First-principles data

- Mg<sub>5</sub>CoO<sub>6</sub> in C2/m, (111) surface, terminated by Mg<sub>2</sub>O<sub>2</sub> over MgCoO<sub>2</sub>: r²SCAN+U O surface-atom displacement along the outward normal, referenced to the slab center 0.02 Å, Mg surface-atom displacement along the outward normal, referenced to the slab center -0.08 Å
- Sc<sub>1.875</sub>Al<sub>0.125</sub>O<sub>3</sub> in Ia-3, random mixed crystal: r²SCAN (remark: The cell didn't keep the structure that is given, since the atoms of one kind of site moved 0.12 Å together, so its values are those of a distorted form) enthalpy of mixing 15.7 meV per atom, Ω (regular solution model) 0.670 eV per shared site, mass density 3.85 g/cc, (V − V<sub>Vegard</sub>)/V<sub>Vegard</sub> 0.1 %
- gallium(III) nitride, interstitial Br (Br<sub>i</sub>) diffusion, wurtzite, charge state +1: HSE (remark: In r2SCAN a form with the displaced host atom further from the guest, or the host further rearranged, lies up to 0.2 eV below the lowest compact form; this method missed its lab check) hopping barrier within the (0 0 1) plane 1.29 eV
- pyrite-type GeN<sub>2</sub>, Va<sub>N</sub> defect: DD-RSH-CAM ε(−/3−) − E<sub>v</sub> 3.07 eV, E<sub>c</sub> − ε(−/3−) 1.03 eV
- LiGdCl<sub>4</sub> in I4<sub>1</sub>/a, (112) surface, terminated by Cl over 2 Cl: r²SCAN site-projected magnetic moment of the outermost Gd atoms 6.96 μB
- NdPd2Si2 in I4/mmm, (101) surface, ending in half a plane of Nd over Pd: r²SCAN work function Φ 2.85 eV
- L10 NiCu in P4/mmm, (001) surface, terminated by Ni over Cu: r²SCAN work function Φ 4.78 eV
- Zr<sub>2</sub>TiInN in P4/mmm, (110) surface, terminated by half a layer of Zr over TiInN: r²SCAN Zr surface-atom displacement along the outward normal, referenced to the slab center -0.30 Å
- rhombohedral GST124, (10-14) surface, terminated by half a layer of Ge over Te, from the bulk band edges: HSE electron affinity 4.12 eV
- Sr<sub>2</sub>ZnBiN in P2<sub>1</sub>/m, (10-1) surface, terminated by Bi over Sr: r²SCAN+rVV10 tensile surface stress τ averaged over in-plane directions 0.2 N/m
- YMgInS4 in Imma, Li on Mg's site: r²SCAN with HSE06 band edges zero-phonon line (ZPL) for electron capture at q = 0 1.11 eV, Franck–Condon relaxation energy on electron trapping by the 0 charge state 0.65 eV, average phonon energy ⟨ħω⟩ for electron trapping at a defect of charge 0 25 meV, lower bound to the Huang-Rhys S factor for electron capture at a centre in charge state 0 25.6, classical ΔE<sub>b</sub> for nonradiative electron capture at charge 0 0.08 eV, PL peak position for radiative electron capture by the 0 charge state 0.45 eV
- Ba3Zr2O7 in I4/mmm, Zr on Ba's site, site 4e at 0 0 0.19: HSE (remark: further charges may be stable) ε(2+/+) − E<sub>v</sub> 4.37 eV, E<sub>c</sub> − ε(2+/+) 0.32 eV